Computed values

Crystal; Functional; Reaction energy ΔE for the diffusion step [eV]; Migration energy [eV]
S hopping along Ge(for Si³⁺)-Te(for O)-Si⁴⁺ at a Si(111)/SiO2 interface, model C (across 8: Si-O-Si 132°); PET-MAD (a learned potential); -1.45; 0.457
B migration in the +1 charge state along Si³⁺–O–Si³⁺ at the Si(110)/SiO2 interface (model E, across site 21, Si–O–Si angle 139°); PET-MAD (a learned potential); 0.124; 1.60
sulfur diffusion via the O–Si⁴⁺–O path around site 21 (∠Si–O–Si = 150° and 141°) in model B of the -1.5%-strained Si(001)/SiO2 interface; PET-MAD (a learned potential); -0.748; 0.595
palladium atom migrating along Si(III)-Si(III)-O at the interface of (001)-oriented silicon with SiO2 (model B, entry no. 1, Si-Si distance of 2.26 Å and Si-O-Si angle of 123 degrees) at a strain of +1.4 percent; HSE; 1.24; 1.25
across-type hop 1 of one Si atom along Si³⁺–Ge–Si⁴⁺ at the Si(001)–SiO2 boundary (model A, 118° Si–O–Si bridge with its O replaced by Ge); PET-MAD (a learned potential); -0.619; 0.269
O migration along the Si⁰–Si²⁺–O path at the Si(001)/SiO2 interface under +5.0% strain (model B, entry 32, Si–Si bond length 2.38 Å, Si–O–Si bond angle 143°); r2SCAN (VASP, relaxed, arrangements: 3, test path: True); 5.14; 5.14
C diffusion via CH2–Si⁴⁺–CH2 (CH2 on O sites) around site 25 in Si(110)/SiO2 interface model D (∠Si–O–Si = 141° and 127°); HSE; 0.901; 4.21
Ga hopping along O-Sc(for Si⁴⁺)-O at a Si(110)/SiO2 interface, model C (around 5: Si-O-Si 129° and 154°); PET-MAD (a learned potential); 0.0624; 2.67
Be migration along the O–Si⁴⁺–O path in a-SiO2 containing an oxygen vacancy (around site 9, Si–O–Si angles 118° and 126°); PET-MAD (a learned potential); 2.29; 2.44
platinum jump along Si(IV)-O-Si(IV) in amorphous SiO2 model A (across bridge 3, Si-O-Si bond angle of 123°); PET-MAD (a learned potential); -0.0613; 0.98
hydrogen moving along the Si(0)–Si(II)–O route at the model A (001) Si–SiO2 interface (entry 20, 2.36 Å Si–Si bond, 139° Si–O–Si angle, total charge +1); PET-MAD (a learned potential); -0.0297; 1.62
As migrating along the Si⁰–Si³⁺–O path at the Si(110)/SiO2 interface (model A, entry 43, Si–Si distance 2.37 Å, Si–O–Si angle 145°) under -1.2% strain; PET-MAD (a learned potential); 1.60; 2.15